Simulation summary

* non-crystalline In–Ga–Zn oxide with [In]:[Ga]:[Zn] = 10:1:1, In atom (bonded to 6 O; 2.63 Å from the defect) at interstitial H (charge -1; as a hydroxyl; nearest metals Zn at 2.5 Å, In at 2.6 Å, In at 2.8 Å, In at 2.9 Å and In at 3.3 Å): r2SCAN (remark: not checked against measurements; a learned potential made the glass; it may ionize in a larger cell; metals trap two of the electrons, and in HSE06 such forms are almost never as stable as charge +1; without the cell's charged background, about 0.2 eV higher per unit of positive charge; with the core hole its sign may differ) initial-state In 1s binding-energy shift (relative to its element's mean in the defect-free film) -0.09 eV, initial-state In 1s binding-energy shift (relative to the same atom without the defect) 0.15 eV
* amorphous In-Ga-Zn oxide (In:Ga:Zn = 2:1:3), In atom (with a share of the trapped electrons; neighbours O at 2.12, 2.18 and 2.23 Å; nearest metal In at 3.05 Å; 3.04 Å from the defect) at an O vacancy holding one H (charge -1; as H on metal; the missing O was bonded to 2 In and 2 Zn; nearest metals Zn at 1.8 Å, Zn at 1.9 Å, In at 2.4 Å, In at 3.1 Å and Zn at 3.5 Å): r2SCAN (remark: not checked against measurements; a learned potential made the glass; the structure isn't a minimum in HSE06; it may ionize in a larger cell; metals trap two of the electrons, and in HSE06 such forms are almost never as stable as charge +1; without the cell's charged background, about 0.2 eV higher per unit of positive charge; with the core hole its sign may differ) initial-state In 1s binding-energy shift (relative to its element's mean in the defect-free film) 0.36 eV, initial-state In 1s binding-energy shift (relative to the same atom without the defect) 0.08 eV
* non-crystalline In–Ga–Zn oxide with [In]:[Ga]:[Zn] = 3:1:1, In atom (bonded to 6 O; 3.58 Å from the defect) at interstitial H (charge -1; as a hydroxyl; nearest metals Zn at 2.4 Å, In at 2.6 Å, Ga at 2.6 Å, In at 2.7 Å and In at 2.9 Å): r2SCAN (remark: not checked against measurements; a learned potential made the glass; metals trap two of the electrons, and in HSE06 such forms are almost never as stable as charge +1; includes a lasting rearrangement of the glass; without the cell's charged background, about 0.2 eV higher per unit of positive charge; with the core hole its sign may differ) initial-state In 1s binding-energy shift (relative to its element's mean in the defect-free film) 0.08 eV, initial-state In 1s binding-energy shift (relative to the same atom without the defect) 0.19 eV
* amorphous In-Ga mixed oxide with a molar In-to-Ga ratio of 2:1, In atom (bonded to 5 O; to 6 O without the defect; 2.40 Å from the defect) at an O vacancy holding one H (charge +1; as H on metal; the missing O was bonded to 2 In and 1 Ga; nearest metals Ga at 1.9 Å, In at 2.1 Å, In at 2.4 Å, Ga at 3.0 Å and In at 3.1 Å): r2SCAN (remark: not checked against measurements; a learned potential made the glass; without the cell's charged background, about 0.2 eV higher per unit of positive charge; with the core hole its sign may differ) initial-state In 1s binding-energy shift (relative to its element's mean in the defect-free film) 0.23 eV, initial-state In 1s binding-energy shift (relative to the same atom without the defect) 0.31 eV